Computed values

r2SCAN meta-GGA predicts that Ca3WN3 (P63/m) has a single-crystal elastic constant C33 of 137.7 GPa, a single-crystal elastic constant C44 of 46.01 GPa, a νH of 0.274, a polycrystalline P-wave velocity of 4.820 km s⁻¹, an aggregate shear-wave velocity VS of 2.689 km s⁻¹ and a Debye temperature from elastic wave velocities of 341.8 K.
WC gives an Al(Zn)^{×} center (site 1 of 2) in BaZn2Al (R3m) (32-atom simulation cell, with respect to the elemental phases) (remark: doubtful: it includes the strain energy of another functional's geometry) a formation energy E_f of -0.22 eV.
PET-MAD-S 1.6 (machine-learned potential) gives SrAu2SnSe3S (P1) a heat of formation of -0.78 eV/atom.
HSE06 hybrid DFT predicts that the (010) surface of Ba5Ca (Amm2) (8.5 Å film) has a DOS near EF (about ±0.2 eV) of 1.246 states/eV per atom.
DFT (PBEsol) predicts that the (100) surface of Ca3Zn (Pnma) (7.9 Å film) has a surface energy per unit area of 0.55 J/m2.
rVV10 predicts that a 2D form of ordered NiSe0.5S1.5 (P-3m1) (thickness 1 layer) has a cleaving energy of 0.58 J/m2.
SevenNet-0 (machine-learned potential) predicts that Sr4Hf2Ti2O11 (Pm) has a heat of formation of -3.13 eV/atom.
HISS+SOC gives a Si(Au)^{×} center in LaYAuSi3 (Fmmm) (24-site supercell) a DOS near EF (about ±0.4 eV) of 0.265 states/eV per atom.
DFT (PBEsol) gives BaPtAuBiSb (P21/m) a DOS near EF (about ±0.2 eV) of 0.346 states/eV per atom.
DFT (PBEsol) gives ErSnGe (Cmcm) a volume per atom of 22.7 Å³/atom.
DFT (PBEsol) predicts that a (110) slab of YAg2In (~10 Å thick) has a DOS near EF (about ±0.2 eV) of 0.586 states/eV per atom.
DFT (PBEsol) predicts that a neutral La-on-Ag antisite in LaAg3Zn2 (P6/mmm) (36-atom cell, from the pure elements) has a formation energy E_f of 0.77 eV.
HISS predicts that the (010) surface plane of RuIrCo3 (Imm2) (t_film = 7.1 Å) (remark: doubtful) has a WF of 4.39 eV.
r2SCAN+rVV10 gives the (010) surface of MgCdO2 (Pmmn) (9.0 Å film) an electron affinity (EA) of 3.29 eV.
DFT (PBEsol) gives a V(Ti)^{×} center (site 1 of 2) in ScTi3 (Pmmn) (32-site supercell) a DOS near EF (about ±0.4 eV) of 1.358 states/eV per atom.
DFT (PBEsol) gives Y2Ni6B (Fm-3m) a heat of formation of -0.41 eV/atom.